First-principles data

formula; space group; case; method; remark; cleavage energy Ecl [J m⁻²]
Sb4S3Te3; Cm; sheet, 1 layer; MACE-MPA-0+D3(BJ) (machine-learned potential); -; 0.44
monoclinic SnTiS2Se2; Pm; freestanding sheet, 4-layer-thick film; optB88-vdW; doubtful: it includes the strain energy of another functional's geometry; 0.29
orthorhombic Ge2NCl; Pmn21; freestanding sheet, 1 ML; rev-vdW-DF2; -; 0.29
monoclinic ordered SnS0.5Se1.5; Pm; freestanding sheet, 2-layer-thick film; MACE-MPA-0+D3(BJ) (machine-learned potential); -; 0.38
rhombohedral InSbSe3; R3m; freestanding sheet, 2-layer-thick film; PET-MAD-S 1.6+D3(BJ) (machine-learned potential); -; 0.42
rhombohedral Sb2SeTe2; R3m; freestanding sheet, 3-layer-thick film; PBE+D3(BJ); -; 0.52
monoclinic HfS3; P21/m; freestanding sheet, 1 ML; PBE+D3(BJ); -; 0.40
tetragonal CuSnO2; P4mm; freestanding sheet, 2-layer-thick film; PBE+D3(BJ); -; 0.39